Simulation summary

Within r²SCAN+rVV10, Ta3Se7 [P-3] is found to have a calculated density of 7.63 g/cm^3, a formation energy with respect to competing phases of 37 meV/atom and an E_coh per atom of 5.22 eV per atom. Ge3As2P [C2/m] was studied in r²SCAN+rVV10, where its V/N equals 22.8 Å³/atom. Within r²SCANh, Mg2HgAs2 [Ibca] is found to have a computed minimum direct band gap of 1.02 eV, a computed E_g^SOC of 0.71 eV, a calculated density of 5.44 g/cm^3 and a formation energy with respect to competing phases of 92 meV/atom. BiRuO3(SeO4) [P-3] was studied in HSE, where its computed minimum direct band gap equals 2.05 eV and its computed E_g^SOC equals 2.00 eV. Sc2CuC [P4/nmm] was studied in r²SCAN, where its enthalpy of formation equals -0.41 eV per atom. Al3O4(OH) [Cc] (compare: mixture) was studied in RPBE, where its RPBE equilibrium volume equals 8.47 Å³/atom and its RPBE formation energy equals -2.438 eV per atom. Within r²SCAN, the (001) surface plane of ThTiO4 [I4_1/a] is found to have an ionization potential of 7.04 eV. L12 Ti3Al [Pm-3m] was studied in r²SCAN, where its maximum on-site magnetic moment equals 0.45 μB, its saturation magnetic polarisation J_s equals 0.00 T, its spin polarization ratio at the Fermi energy (absolute value) equals 0.00 % and its magnetic energy difference ΔE = E_other − E_FM (lowest-energy other order) equals -4.9 meV per magnetic atom. A neutral Sr-site vacancy in strontium triarsenide (SrAs3) [C2/m] was studied in r²SCAN+rVV10, where its total magnetic moment difference (cell with one vacancy minus perfect cell) equals 0.00 μB. Within r²SCAN, the (110) surface plane of B2 AuZn [Pm-3m] is found to have a work function φ of 4.85 eV. Within r²SCAN, the (21-31) surface plane of Sr4CeO6 [R-3c] is found to have a surface energy per unit area of 0.84 J/m^2. The (100) surface of half-Heusler TaCoSn [F-43m] (no spin) was studied in GGA-PBEsol, where its surface energy per unit area equals 2.51 J/m^2. Within r²SCAN, Hf2TlH [P4/nmm] is found to have a V/N of 18.2 Å³/atom. Within the study of a defect in HSE06 (with r²SCAN's lattice and size correction), an O-site vacancy in TlBa6Lu2Ta3O18 [I4/m] is found to have a donor level below the CBM (HSE06) of 2.00 eV and a ΔE between deepest V_anion level and nearest band edge (HSE06) of 2.00 eV. MnHf2N4 [Pnnm] was studied in r²SCAN, where its calculated density equals 9.66 g/cm^3, its formation energy with respect to competing phases equals 102 meV/atom, its E_coh per atom equals 6.33 eV per atom and its DOS at the Fermi level equals 0.17 per eV per atom. Within r²SCAN, Pb7Ti3O7I12 [P-3] is found to have an enthalpy of formation of -1.57 eV per atom.